DFT results

- α-cristobalite SiO2(101) slab bearing 4.9 single silanols (≡Si-OH) per square nanometer of surface, band of the antisymmetric deformation of CH3 bonded to C (2 modes per cell) at the reacting site after the step O-MoCl4* + AlEt3 → O-MoEtCl3* + AlEt2Cl (earlier: MoCl5 binds at O-H and loses Cl as HCl), 1.6 nm² cell: DFT-PBEsol (remark: such values missed their lab check in r2SCAN+rVV10; another conformer than in r2SCAN+rVV10; the product may have lower forms) harmonic wavenumber (intensity-weighted mean) 1410 cm-1